Computed values

The Y_Si defect in 4H-silicon carbide (at a cubic (k) Si lattice site, total spin moment 0 μB in the +1 charge state and 1 μB in the 0 charge state) was studied in HSE06 (remark: the spin is unsure; may be a broken-symmetry spin state; such values missed their lab check), where its relaxation energy (charge +1, from the geometry of charge 0) equals 0.39 eV, its Huang Rhys factor (charge +1, from the geometry of charge 0) equals 9.7, its effective phonon energy (charge +1, along the +1/0 configuration coordinate) equals 34 meV, its relaxation energy (charge 0, from the geometry of charge +1) equals 0.38 eV, its Huang Rhys factor (charge 0, from the geometry of charge +1) equals 9.2 and its effective phonon energy (charge 0, along the +1/0 configuration coordinate) equals 34 meV. Within HSE06, Sr on Zr's site in monoclinic ZrO2 (P21/c) (net spin 2 μB at charge +2 and 1 μB at charge +1, in a metastable form at charge +1) (remark: the same atoms are lower as another defect; from an extrapolated curve; such values missed their lab check) is found to have a relaxation energy (charge +2, from the geometry of charge +1) of 1.16 eV and a Huang Rhys factor (charge +2, from the geometry of charge +1) of 30. Ga on Zn's site next to a vacancy of In in InGaZnO4 (P2/m) (with its cations ordered, on the In site with 6 O neighbours at a mean 2.19 Å, net spin 2 μB at charge 0 and 1 μB at charge -1) was studied in DD-r2SCAN (remark: one charge is never the lowest (negative U); the same atoms are lower as another defect; such values missed their lab check), where its relaxation energy (charge 0, from the geometry of charge -1) equals 1.31 eV, its Huang Rhys factor (charge 0, from the geometry of charge -1) equals 44, its effective phonon energy (charge 0, along the 0/-1 configuration coordinate) equals 26 meV, its relaxation energy (charge -1, from the geometry of charge 0) equals 1.46 eV, its Huang Rhys factor (charge -1, from the geometry of charge 0) equals 43 and its effective phonon energy (charge -1, along the 0/-1 configuration coordinate) equals 31 meV. Within HISS, the H_i defect in zincblende cadmium telluride (F-43m) (total magnetic moment 1 μB for q = 0 and 0 μB for q = -1) (remark: one charge is never the lowest (negative U); from an extrapolated curve; such values missed their lab check) is found to have a relaxation energy (charge -1, from the geometry of charge 0) of 1.59 eV. Within HSE06, the Au_Ti defect in tetragonal strontium titanate (total magnetic moment 1 μB for q = 0 and 0 μB for q = -1) (remark: one charge is never the lowest (negative U); depends on the cell's size; may include a distortion of the host itself; such values missed their lab check) is found to have a relaxation energy (charge 0, from the geometry of charge -1) of 1.18 eV, a Huang Rhys factor (charge 0, from the geometry of charge -1) of 40, an effective phonon energy (charge 0, along the 0/-1 configuration coordinate) of 24 meV, a relaxation energy (charge -1, from the geometry of charge 0) of 1.24 eV, a Huang Rhys factor (charge -1, from the geometry of charge 0) of 43 and an effective phonon energy (charge -1, along the 0/-1 configuration coordinate) of 23 meV. A Zr_Si-V_Si pair in alpha-quartz silica (P3221) (total magnetic moment 0 μB for q = 0 and 1 μB for q = -1) was studied in HSE06 (remark: a lower electronic state was found; such values missed their lab check), where its relaxation energy (charge 0, from the geometry of charge -1) equals 2.54 eV and its relaxation energy (charge -1, from the geometry of charge 0) equals 4.97 eV. Within HISS, the V_N defect in cubic boron nitride (total magnetic moment 0 μB for q = +3 and 1 μB for q = +2) (remark: such values missed their lab check) is found to have a relaxation energy (charge +3, from the geometry of charge +2) of 1.02 eV, a Huang Rhys factor (charge +3, from the geometry of charge +2) of 10, an effective phonon energy (charge +3, along the +3/+2 configuration coordinate) of 96 meV, a relaxation energy (charge +2, from the geometry of charge +3) of 0.95 eV, a Huang Rhys factor (charge +2, from the geometry of charge +3) of 9.4 and an effective phonon energy (charge +2, along the +3/+2 configuration coordinate) of 95 meV. A Cd_Ga-V_Ga pair in wurtzite gallium nitride (P63mc) (N↑ − N↓ equivalent to 2 μB at q = 0 and 3 μB at q = -1, higher-lying local minimum at q = 0) was studied in HSE06 (remark: the same atoms are lower as another defect; may be a broken-symmetry spin state; the spin is unsure; such values missed their lab check), where its relaxation energy (charge 0, from the geometry of charge -1) equals 0.53 eV, its Huang Rhys factor (charge 0, from the geometry of charge -1) equals 13, its effective phonon energy (charge 0, along the 0/-1 configuration coordinate) equals 33 meV, its relaxation energy (charge -1, from the geometry of charge 0) equals 0.41 eV, its Huang Rhys factor (charge -1, from the geometry of charge 0) equals 10 and its effective phonon energy (charge -1, along the 0/-1 configuration coordinate) equals 30 meV.